Relaxed structures from a DFT study of the aqueous cleavage of the In-N bond of InF2(H2O)-NHIn(OH)2(H2O) (a cluster model of InN) by HF2⁻; 3 further explicit waters

They can include metastable forms and fragments. Learned potentials proposed many of the starting structures.

The reactants' complex (4 F, 14 H, 2 In, 1 N and 7 O atoms, charge -1, singlet), relaxed in B3LYP-D4 in a continuum of water:
28
pbc="F F F"
O 1.523 -1.968 2.866
In 1.002 -0.829 1.259
O 2.8 -1.432 -0.077
O -0.158 -1.884 -0.269
N 1.456 1.155 0.552
In 0.871 1.345 -1.541
O -0.2 -0.295 -2.277
F 1.363 2.933 -2.719
F 2.689 0.291 -2.004
F -1.006 2.346 1.662
F -2.737 0.52 -1.561
O -2.686 -1.152 0.35
O -1.062 2.315 -0.883
O -0.924 -0.098 2.149
H 2.385 -2.381 2.703
H 2.824 -0.835 -0.884
H -1.118 -1.855 -0.024
H -0.131 -1.311 -1.135
H 2.451 1.36 0.671
H 2.748 -2.341 -0.412
H -1.155 -0.073 -2.201
H -1.68 -0.48 1.636
H -2.786 -0.493 -0.411
H -3.531 -1.615 0.442
H -1.078 2.37 0.128
H -1.793 1.663 -1.132
H -0.992 0.916 1.996
H 0.924 1.829 1.117

The products' complex (4 F, 14 H, 2 In, 1 N and 7 O atoms, charge -1, singlet), relaxed in B3LYP-D4 in a continuum of water:
28
pbc="F F F"
O 0.835 3.065 -2.103
In 0.43 1.326 -1.088
O 1.862 0.622 0.229
O -0.783 2.229 0.63
N -1.414 0.304 -1.741
In -1.148 -1.434 1.693
O 1.106 1.777 2.541
F -1.862 -1.974 -0.202
F 0.76 -1.834 0.904
F -2.295 0.303 1.462
F -0.191 -0.461 3.287
O -2.038 -2.995 2.703
O 1.368 0.043 -2.777
O 1.133 -2.375 -1.687
H 0.497 3.821 -1.599
H 0.632 1.001 2.924
H -1.447 1.547 0.934
H -0.147 2.269 1.394
H -1.587 -0.576 -1.212
H 1.598 -0.286 0.481
H 1.535 1.383 1.731
H 0.984 -2.219 -0.722
H -1.818 -2.935 3.645
H -2.233 0.904 -1.612
H -1.362 0.069 -2.736
H 1.359 -0.898 -2.429
H 2.304 0.263 -2.914
H 1.92 -2.938 -1.736

An intermediate (4 F, 14 H, 2 In, 1 N and 7 O atoms, charge -1, singlet), relaxed in B3LYP-D4 in a continuum of water:
28
pbc="F F F"
O 0.529 3.213 1.376
In 0.243 1.372 0.51
O 2.416 1.424 -0.257
O -1.932 1.099 1.206
N -0.4 0.878 -1.471
In -1.238 -1.15 -1.805
O -0.268 -2.109 0.048
F -2.031 -3.062 -2.032
F -2.864 -0.576 -0.522
F -2.194 -0.525 -3.567
F 0.577 -1.697 -2.786
O 2.756 -0.759 -1.717
O 0.699 -0.331 1.668
O -1.296 -0.371 3.439
H -0.284 3.485 1.826
H 2.587 0.604 -0.813
H -1.892 0.634 2.078
H -2.368 0.452 0.575
H 0.372 1.021 -2.127
H 3.385 -0.641 -2.444
H 0.138 -1.465 0.72
H 1.923 -1.109 -2.142
H 3.069 1.405 0.46
H -1.129 1.539 -1.754
H 1.651 -0.418 1.826
H -0.911 -2.642 0.542
H -1.096 0.14 4.237
H -0.441 -0.411 2.928

An intermediate (4 F, 14 H, 2 In, 1 N and 7 O atoms, charge -1, singlet), relaxed in B3LYP-D4 in a continuum of water:
28
pbc="F F F"
O 1.855 -0.193 3.931
In 1.203 0.035 1.999
O 2.821 -1.406 1.143
O 2.113 1.489 0.799
N -0.145 -1.273 0.948
In -0.129 -1.068 -1.253
O 0.366 1.157 -1.134
F -0.778 -3.022 -1.579
F 1.949 -1.53 -1.284
F -0.152 -0.745 -3.333
F -1.777 1.859 0.206
O -2.56 0.221 -3.776
O -2.286 -0.3 -1.098
O -0.61 1.393 2.397
H 1.223 0.223 4.538
H 2.602 -1.492 0.168
H 1.115 1.331 -0.478
H 1.949 2.373 1.162
H 0.083 -2.246 1.174
H 3.718 -1.037 1.185
H -0.424 1.573 -0.692
H -1.099 1.612 1.529
H -1.645 -0.16 -3.77
H -3.098 -0.411 -4.275
H -2.233 0.556 -0.577
H -2.588 -0.057 -2.008
H -0.372 2.244 2.795
H -1.101 -1.127 1.283

The products' complex (4 F, 14 H, 2 In, 1 N and 7 O atoms, charge -1, singlet), relaxed in B3LYP-D4 in a continuum of water:
28
pbc="F F F"
O 1.972 1.248 -2.337
In 0.219 0.757 -1.279
O 0.838 -1.437 -1.07
O -1.656 0.36 -0.349
N -0.701 0.188 -3.308
In -0.274 -1.807 2.837
O 1.449 -0.518 2.204
F -0.32 -2.593 0.862
F 1.134 -3.222 3.439
F -1.908 -2.999 3.344
F -0.282 -0.805 4.667
O -1.653 -0.211 2.099
O -0.627 2.926 -1.74
O 0.93 1.385 0.644
H 2.632 1.586 -1.713
H 0.4 -1.901 -0.288
H -1.638 0.017 1.075
H -2.169 -0.307 -0.827
H -1.012 -0.787 -3.325
H 1.795 -1.54 -0.946
H 2.143 -1.043 1.776
H 1.737 1.91 0.541
H -1.523 0.628 2.568
H -1.513 0.767 -3.537
H -0.024 0.302 -4.067
H 0.073 3.6 -1.753
H -1.254 3.225 -1.06
H 1.233 0.27 1.544

The reactants' complex (4 F, 14 H, 2 In, 1 N and 7 O atoms, charge -1, singlet), relaxed in B3LYP-D4 in a continuum of water:
28
pbc="F F F"
O 1.154 0.481 2.856
In 1.105 -0.98 1.054
O 1.977 -2.386 2.279
O 1.155 -2.414 -0.729
N -1 -0.565 0.849
In -1.643 0.929 -0.636
O 0.28 0.792 -1.823
F -2.262 2.262 -2.1
F -3.527 1.072 0.261
F -0.065 -1.623 -2.795
F 1.469 2.591 1.527
O -2.323 -0.834 -1.955
O -0.812 2.654 0.531
O 2.17 0.414 -0.087
H 1.91 0.319 3.442
H 2.175 -3.182 1.763
H 0.65 -2.124 -1.561
H 0.832 -3.303 -0.511
H -1.496 -1.432 0.623
H -0.9 3.497 0.06
H 0.247 -0.074 -2.312
H 2.125 1.258 0.408
H -1.49 -1.234 -2.365
H -2.886 -0.557 -2.696
H 0.14 2.63 0.916
H 1.309 1.391 2.433
H 1.072 0.692 -1.189
H -1.366 -0.272 1.759
